With DFT (r2SCAN), we obtain for cleavage through a sheet of Sc on Co sites in the (111) plane of CoSi2 [Fm-3m] (fluorite-type structure, 2.05 Sc per nm² or 1 per 4 primitive cells of the plane, neutral cell, cut between atomic planes 1.53 Å apart, with Si outermost on both sides) (remark: not checked against measurements) a change in the rigid work of separation per Sc atom (from the pure crystal's) of -1.30 eV, a peak traction (in rigid separation) of 28.0 GPa and a relative change in the peak traction (from the pure crystal's) of -9.1 %.